DFT results

- TaV2Rh3Ni6 (C2/m), +4.5% biaxial strain in the (100) plane, other dimensions held: LDA density of states within about 0.4 eV of the Fermi level 1.058 states/eV per atom
- NbPt4Se8Te2 (#156): optPBE-vdW density of states within about 0.4 eV of the Fermi level 0.356 states/eV per atom
- GaHg2Pt2 (#127): vdW-DF2 (remark: doubtful: it includes the strain energy of another functional's geometry) energy relative to the Immm structure 80.49 meV/atom
- HoSb2O4Cl (P4/mmm): PBEsol mean electron mass 0.27 m_e
- C13H10N4Se5 (#5): HLE16 (remark: doubtful: the cells may differ in a second way, such as a distortion that only some of them made, so their differences needn't come from the stated change) mean electron mass 3.96 m_e
- CsCd4Bi3 (P4/mmm), +1.2% uniaxial strain along [110]: r2SCAN lattice constant a 4.861 Å, lattice constant c 11.65 Å, density 7.297 g/cm³, mean distance to the nearest neighbour 3.120 Å, shortest distance from Cd to its first shell of neighbours 2.967 Å, longest distance from Cd to its first shell of neighbours 3.847 Å
- Y2Zn2In (P4/mbm): PBEsol bulk modulus 71 GPa
- AgAuCu3In (#164), P-3m1-ordered, unlike-pair fraction 100%: PET-OMat-S (machine-learned potential) volume 15 Å³/atom
- Co2Ni2RuSi10 (#160), under 6 GPa: HSE06 computed band gap 0.0 eV
- HgPt2Sn4 (#166): HSE06 density of states within about 0.2 eV of the Fermi level 0.295 states/eV per atom
- Au4W (#87), +2% uniaxial deformation along [100]: WC (remark: doubtful: the average over energy may be far from the value at the Fermi level itself, and can even change the other way) density of states within about 0.2 eV of the Fermi level 0.974 states/eV per atom
- barium metaniobate (#51): MACE-MPA-0 (machine-learned potential) energy of formation -2.9 eV/atom